r²SCAN run on FeIrCuZn (space group I-4m2, No. 119) (remark: elastically unstable) finished: C11 = 314 GPa, C12 = 80.5 GPa, C13 = 172 GPa, C33 = 241 GPa, C44 = 108 GPa, C66 = -7.4 GPa